First-principles data

formula; case; functional; remark; ionization energy shift with respect to the bare film (referenced to the bulk band edge, average of both faces) [eV]
substrate-free Hf0.5Zr0.5O2 film 6 cation layers thick, cut parallel to the (100) plane of the antipolar Pbca crystal; cations ordered in alternating Hf and Zr planes, 1 H2O added to each face of the 27 Å² surface cell, Miller indices for a 10.0 × 5.2 × 5.1 Å cell; one-shot HSE06 on r2SCAN+rVV10 orbitals and geometries; "not checked against measurements; sensitive to the arrangement of H"; -0.87